First-principles data

Fe substituting for Ir in IrO2 [Pa-3] (1 in 8) was studied in PBEsol, where its substitution energy equals -1.21 eV.

Within r2SCAN, antimony at the lead position (site 6 of 6) in Pb$_{6}$SSe$_{3}$Te$_{2}$ [P3m1, #156] (1-in-18 replacement) is found to have a substitution energy of 1.84 eV.

Br substituting for S in Li2Mg3As2S [P4/mmm] (1 in 4) was studied in PBE (remark: doubtful), where its substitution energy equals 0.64 eV.

Within PET-MAD-S 1.6 (machine-learned potential), tellurium at a substitutional site in rhombohedral Sb (1-in-32 replacement) is found to have a substitution energy of 0.19 eV.

Within SevenNet-0 (machine-learned potential), Br substituting for Se (site 2 of 3) in Cd4Se3Te [Cm] (1 in 12) is found to have a substitution energy of -0.25 eV.

Lanthanum at the strontium position in cubic SrTiO$_{3}$ (1-in-8 replacement) was studied in PBEsol (remark: doubtful), where its substitution energy equals -1.18 eV.

Within PBEsol, platinum at the osmium position in LuOs$_{3}$B$_{2}$ [P6/mmm, #191] (1-in-18 replacement) is found to have a substitution energy of -0.77 eV.

Antimony at the tantalum position in TaNbVN$_{3}$ [P3m1, #156] (1-in-4 replacement) was studied in PBEsol (remark: doubtful: it includes the strain energy of another functional's geometry), where its substitution energy equals 6.21 eV.

Niobium at the hafnium position (site 2 of 2) in ordered Hf$_{0.8}$Ti$_{0.2}$C [C2/m, #12] (1-in-12 replacement) was studied in MACE-MPA-0 (machine-learned potential), where its substitution energy equals 0.76 eV.

P substituting for Se (next to 2 Mo and 1 W) in a sheet of W2MoS4Se2 (1 in 6) was studied in PBE (remark: doubtful: it includes the strain energy of another functional's geometry), where its substitution energy equals 1.32 eV.

Within PBE, indium at the aluminum position (next to 9 Al, 2 Mo and 3 Ru) in MoRuAl$_{4}$ [Cmmm, #65] (1-in-24 replacement) is found to have a substitution energy of 1.35 eV.

Indium at the rhenium position in PbRe$_{2}$O$_{6}$ [R$\bar{3}$m, #166] (1-in-6 replacement) was studied in MACE-MPA-0 (machine-learned potential), where its substitution energy equals 0.02 eV.

Gold at the palladium position in orthorhombic PdSi (1-in-16 replacement) was studied in PET-OMat-S (machine-learned potential), where its substitution energy equals 1.40 eV.

Within PBE+D3(BJ), As substituting for Te in trigonal Te [P3121] (1 in 27) is found to have a substitution energy of 0.20 eV.

Within PBEsol, zirconium at the niobium position (site 1 of 2) in KLiNb$_{2}$O$_{6}$ [C2, #5] (1-in-6 replacement) is found to have a substitution energy of 0.83 eV.

Antimony at the sulfur position in ordered Ag$_{2}$S$_{0.5}$Se$_{0.5}$ [Amm2, #38] (1-in-4 replacement) was studied in PBE+D3(BJ) (remark: doubtful: it includes the strain energy of another functional's geometry), where its substitution energy equals 1.46 eV.

Within PBEsol, copper at the silver position (9-fold site) in Ag$_{5}$O$_{6}$I [R$\bar{3}$c, #167] (1-in-10 replacement) is found to have a substitution energy of 0.04 eV.

As substituting for Ge in Si4C3Ge [Amm2] (1 in 4) was studied in PBEsol, where its substitution energy equals -0.66 eV.

Within PET-OMat-S (machine-learned potential), In substituting for Sn in a sheet of SnBiSbTe4 (1 in 4) is found to have a substitution energy of 0.01 eV.

Bismuth at the titanium position in rock-salt TiC [Fm$\bar{3}$m, #225] (1-in-16 replacement) was studied in PBE (remark: doubtful: it includes the strain energy of another functional's geometry), where its substitution energy equals 9.14 eV.

Within PBE, iodine at the selenium position (site 2 of 3) in ordered ZnSe$_{0.5}$Te$_{0.5}$ [P3m1, #156] (1-in-9 replacement) is found to have a substitution energy of 1.32 eV.

Aluminum at the silicon position in ordered IrSi$_{0.25}$Ge$_{0.75}$ [R3, #146] (1-in-4 replacement) was studied in r2SCAN, where its substitution energy equals -0.76 eV.

Within r2SCAN, germanium at the aluminum position (site 4 of 5) in ordered In$_{0.375}$Al$_{0.625}$P [Cm, #8] (1-in-10 replacement) (remark: doubtful: it includes the strain energy of another functional's geometry) is found to have a substitution energy of 2.25 eV.

Cadmium at the indium position (site 2 of 3) in In$_{3}$GaP$_{2}$As$_{2}$ [P1, #1] (1-in-12 replacement) was studied in LDA (remark: doubtful: it includes the strain energy of another functional's geometry), where its substitution energy equals 0.80 eV.

Lead at the tin position in delta-AuSn (1-in-16 replacement) was studied in r2SCAN, where its substitution energy equals 0.05 eV.

Within PBEsol, yttrium at the tantalum position in a sheet of TaSnS$_{4}$ (1-in-6 replacement) (remark: doubtful) is found to have a substitution energy of -2.12 eV.

Selenium at the iodine position in ordered RbBr$_{0.5}$I$_{0.5}$ [P4/mmm, #123] (1-in-8 replacement) was studied in PW91, where its substitution energy equals 2.54 eV.

Bismuth at the zirconium position (site 2 of 2) in ordered Hf$_{0.25}$Zr$_{0.75}$O$_{2}$ [Pmm2, #25] (1-in-6 replacement) was studied in PBE (remark: doubtful: it includes the strain energy of another functional's geometry), where its substitution energy equals 8.09 eV.

Oxygen at the nitrogen position in Ga$_{2}$NP [P$\bar{4}$m2, #115] (1-in-8 replacement) was studied in MS2 (remark: doubtful: it includes the strain energy of another functional's geometry), where its substitution energy equals -2.11 eV.

Within SevenNet-0+D3(BJ) (machine-learned potential), C substituting for N (site 1 of 8) in GeSi5N8 [Pm] (1 in 24) is found to have a substitution energy of 3.70 eV.

Lead at the titanium position (site 1 of 2) in Zr$_{4}$Ti$_{4}$N$_{5}$ [P$\bar{4}$m2, #115] (1-in-8 replacement) was studied in PBEsol, where its substitution energy equals 2.29 eV.

Within LDA, germanium at the aluminum position (site 1 of 5) in GaAl$_{5}$N$_{3}$P$_{3}$ [Cm, #8] (1-in-15 replacement) (remark: doubtful: it includes the strain energy of another functional's geometry) is found to have a substitution energy of 3.16 eV.